{"compound": "gas-phase dissociation Hf(MeCp)(NMe2)⁺ (rearranged) → Hf(NMe2)⁺ + MeCp", "method": "ωB97M-V//ωB97X-D3(BJ)", "remark": "not checked against measurements", "E_diss at 0 K [eV]": 4.57}
{"compound": "the gas-phase dissociation AlMe2(OiPr)⁻ → AlMe(OiPr) + CH3⁻", "method": "ωB97M-V//ωB97X-D3(BJ)", "remark": "not checked against measurements; the ion is at best metastable", "E_diss at 0 K [eV]": 3.40}
{"compound": "H⁺ elimination from PH(OH)⁺ in vacuum to yield P(OH)", "method": "ωB97M-V//ωB97X-D3(BJ)", "remark": "not checked against measurements", "E_diss at 0 K [eV]": 8.40}
{"compound": "the gas-phase dissociation C5Me5H⁺ → C5Me5⁺ + H", "system": "parent molecule: pentamethylcyclopentadiene", "method": "ωB97M-V//ωB97X-D3(BJ)", "remark": "not checked against measurements", "E_diss at 0 K [eV]": 3.12}
{"compound": "gas-phase dissociation CH2=C=CH2⁺ → CH2C≡CH⁺ + H", "system": "parent molecule: allene", "method": "ωB97M-V//ωB97X-D3(BJ)", "remark": "not checked against measurements", "E_diss at 0 K [eV]": 3.05}
{"compound": "gas-phase dissociation W(O)Me⁻ → WMe + O⁻", "method": "ωB97M-V//ωB97X-D3(BJ)", "remark": "not checked against measurements", "E_diss at 0 K [eV]": 7.20}
{"compound": "dissociation of TeOCl⁻ into TeO⁻ and Cl in the gas phase", "method": "ωB97M-V//ωB97X-D3(BJ)", "remark": "not checked against measurements; a ground state's spin is unsure", "E_diss at 0 K [eV]": 3.04}
{"compound": "gas-phase dissociation GeCpMe3⁻ (in loosely held pieces) → GeCpMe2⁻ (rearranged) + CH3", "method": "ωB97M-V//ωB97X-D3(BJ)", "remark": "not checked against measurements; the ion is at best metastable", "E_diss at 0 K [eV]": 1.11}